1. HfO₂ (#29), silicon substituting for hafnium next to silicon substituting for hafnium: PBE0 E_b ((Si_Hf–Si_Hf)• from Si_Hf× + Si_Hf•, energy cost of separating the pair) 1.08 eV, E_b ((Si_Hf–Si_Hf)× from Si_Hf× + Si_Hf×, energy cost of separating the pair) 0.95 eV, E_b ((Si_Hf–Si_Hf)′′ from Si_Hf′ + Si_Hf′, energy cost of separating the pair) 1.80 eV